First-principles data

Nb2CrFe (space group Fm-3m) by DFT-r2SCAN (remark: doubtful) → Fermi-surface average of vF 3.217 10⁵ m/s
TiAuAl2 (space group No. 123) by DFT-r2SCAN → basal-plane resistivity due to electron-phonon scattering at room temperature 13.67 uOhm cm, ρc (phonon-limited, 300 K) 11.23 uOhm cm, EPC constant λ 0.246, electron mean free path at room temperature 11.00 nm
CaMgAsCl (space group No. 166), pressurized to 6 GPa by HSE06+D3 → min. optical phonon freq. at Γ (imag. as negative) 92.11 cm^-1
Sr2SeH2 (space group No. 139) by r²SCAN-L → harmonic average of the effective mass of holes over crystal directions 0.981 m₀